Simulation summary

Task: estimate the r2SCAN+rVV10 result for the reaction Hf* + F* + Sn(acac)2(g) → Hf(acac)* + SnF(acac)(g) at a top Hf atom (originally bonded to 6 F) on amorphous HfOF2 (a-HfOF2) (in-plane supercell area: 1.39 nm2) (remark: not checked against measurements; one site of one small amorphous model).
Answer: energy change on ligand uptake -0.86 eV

Q: What does RPBE//r2SCAN+rVV10 give for the reaction Zr* + CO(g) → Zr(CO)* at a top Zr atom (originally bonded to 6 F; already out on the surface, 6.4 Å from its lattice site) on fluorinated m-ZrO2(-111) with 18.0 F/nm² (1.33 nm² cell of a rebuilt version of the surface) (remark: not checked against measurements; a state may be metastable; the surface has many rebuilt forms, and lower ones may exist; the surface is metastable, as it has a lower form)?
A: The energy change on ligand uptake is 0.34 eV.

Q: What does r2SCAN+rVV10 give for the reaction Pb* + F* + H2(g) → PbH* + HF(g) at a top Pb atom (originally bonded to 7 F) on β-PbF2(111) (1.35 nm² cell) (remark: not checked against measurements; may include a rearrangement of the surface)?
A: The energy change on ligand uptake is 1.69 eV.

Task: estimate the r2SCAN+rVV10 result for the reaction Ga* + F* + HCOOH(g) → Ga(HCOO)* + HF(g) at the added Ga atom (originally bonded to 6 F) on GaF3(01-12) slab with one more GaF3 unit (in-plane supercell area: 2.01 nm2) (remark: not checked against measurements; a state may be metastable).
Answer: energy change on ligand uptake -0.62 eV